Calculated properties

[r2SCAN meta-GGA] GaInSSe, 2D sheet (remark: doubtful): VBM depth below vacuum = 6.10 eV
[PBE+D3(BJ)] rhombohedral Bi (R-3m, no. 166), (0001)-oriented surface, 3.9 Å thick film: calculated minimum direct energy gap = 0.500 eV [experiment: bulk Bi (R-3m): smallest direct gap = 0.01 eV (semimetal, gap at L point, approximate)]
[DFT (PBEsol)] gamma-CuTi (P4/nmm, no. 129): density of electronic states g(E) within roughly 0.2 eV on either side of the Fermi level = 0.616 states/eV per atom, Fermi-surface average of v_F = 3.655 10⁵ m/s
[r2SCAN meta-GGA] NiFeB2 (Amm2, no. 38), neutral Fe vacancy, cell size N_atoms = 24: density of electronic states g(E) within roughly 0.4 eV on either side of the Fermi level = 0.312 states/eV per atom, spin polarisation near the Fermi level = 3.63 %, M_tot per cell = 6.752 μB, maximum spin magnetic moment on a single atom = 1.514 μB